We ran DFT (PBEsol) on tin as a solute on the (110) face of cubic molybdenum (Mo) (Im3̄m) ((5 4 1̄) vicinal without reconstruction, Sn adatoms on 11.5 Å wide terraces separated by steps running along [11̄1], Sn–Sn spacing 8.1 Å parallel to the steps) (remark: converged only to about 0.04 eV) and found that its work-function shift Δφ with respect to the clean surface is -0.01 eV.
We ran DFT (PBEsol) on manganese as a solute on the (111) face of cubic copper (Cu) (Fm3̄m) (unreconstructed vicinal (332), close-packed B-type steps (triangular microfacet), terrace width 11.7 Å, one Mn per 7.6 Å of step length, Mn adatom at an hcp terrace site) (remark: converged only to about 0.04 eV) and found that its work-function shift Δφ with respect to the clean surface is -0.60 eV.